Computed values

| Formula | Symmetry | System | Functional | Result | observed |
|---|---|---|---|---|---|
| tetragonal SmCu4Al8 | I4/mmm | - | BEEF-vdW | volume 15.6 Å³ per atom | - |
| tetragonal UZrSi | P4/nmm | - | r2SCAN | volume 19.3 Å³ per atom | - |
| Ba2BiPuO6 | C2/m | - | r2SCAN | formation energy per atom -2.70 eV atom⁻¹ | - |
| tetragonal CsRb2BN2 | I4/mmm | - | HSE06 | calculated energy band gap 2.66 eV | - |
| trigonal LaTiSbO6 | P312 | (2-1-12) slab, against: Si | band alignment (HSE06, as a correction to r2SCAN+rVV10) | HSE06 electron injection barrier from Si 0.70 eV; hole barrier height from Si (HSE06) 2.88 eV; HSE06 carrier barrier min(ΔEc, ΔEv) from Si 0.70 eV | - |
| rhombohedral magnesium fluorotitanate | R-3 | - | r2SCAN | magnetic moment per atom 0.00 μB per atom | - |
| Pt5Ga | P-62m | (0001) surface | r2SCAN | surface energy γ 1.43 J m⁻² | - |
| orthorhombic LaTeCl | Pmmn | - | an optimally tuned hybrid with spin-orbit coupling | calculated energy band gap 2.94 eV | - |
| spinel cadmium gallium oxide | Fd-3m | - | r2SCAN | mass density 6.57 g cm⁻³; energy above the lowest-energy combination of other phases -12 meV per atom; cohesive energy Ec 4.45 eV atom⁻¹ | density = 6.62 g/cm³ (spinel, X-ray density) |
| RhAs3 | Im-3 | (110) surface | r2SCAN+rVV10 | surface energy γ 1.48 J m⁻² | - |
| tetragonal Ba2AgInTe4 | I-42m | hydrogen interstitial | r2SCAN, against HSE06's band edges | depth of the donor charge transition level from the CBM 0.53 eV; acceptor level above the VBM 1.23 eV; depth of the defect's deepest level from the nearer band edge 0.53 eV | - |
| cubic Ba2Pt | Fm-3m | (211) slab | PBE | surface energy γ 0.42 J m⁻² | - |